Simulation summary

r²SCAN gives intermetallic CrZnAl2 (space group I-4m2) a number of 3d electrons per chromium atom in filled states of 5.3, a mean energy of the filled chromium 3d states measured from the Fermi level of -1.74 eV, a number of 3d electrons per zinc atom in filled states of 9.9, a mean energy of the filled zinc 3d states measured from the Fermi level of -7.62 eV, a number of 3p electrons per aluminum atom in filled states of 2.6 and a mean energy of the filled aluminum 3p states measured from the Fermi level of -3.80 eV.

r²SCAN gives VGaAl2 (space group I4/mmm) a number of 3p electrons per aluminum atom in filled states of 2.2 and a mean energy of the filled aluminum 3p states measured from the Fermi level of -4.16 eV.

r²SCAN predicts that Tb3FeGaS7 (terbium iron gallium sulfide) (space group P63) has a number of 5d electrons per terbium atom in filled states of 1.8, a number of 3d electrons per iron atom in filled states of 6.4, an occupied Fe 3d band center relative to the valence band maximum of -3.24 eV, a number of 4s electrons per gallium atom in filled states of 0.9, an occupied Ga 4s band center relative to the valence band maximum of -8.69 eV and a number of 4p electrons per gallium atom in filled states of 1.7.

r²SCAN predicts that Rb2Al2Sb2O7 (space group P-3m1) has a number of 4p electrons per rubidium atom in filled states of 6.0, an occupied Rb 4p band center relative to the valence band maximum of -8.94 eV, a number of 3p electrons per aluminum atom in filled states of 0.7, an occupied Al 3p band center relative to the valence band maximum of -2.99 eV, a number of 5s electrons per antimony atom in filled states of 1.4 and an occupied Sb 5s band center relative to the valence band maximum of -5.60 eV.